The c-type threading dislocation in GaN (P6$_3$mc) (Burgers vector b = [0001], ξ ∥ [0001], most stable core structure found, periodic dipole array, core–core distance 18 Å) was studied in r²SCAN (remark: not checked against measurements), where its smallest Ga-N bond distance in the core region equals 1.88 Å, its max. Ga-N bond length (dislocation core) equals 2.18 Å, its Ga-Ga bond length at the dislocation core equals 2.25 Å and its N-N bond length at the dislocation core equals 1.48 Å.